DFT results

Formula & Symmetry & Functional & Remark & Energy relative to the composition-weighted average of KLaZr$_2$O$_6$ and KLaHf$_2$O$_6$ in their C2/m forms [meV per atom] \\
\hline
KLaHfZrO6 & Cm & HSE06 & doubtful: it includes the strain energy of another functional's geometry & 0.201 \\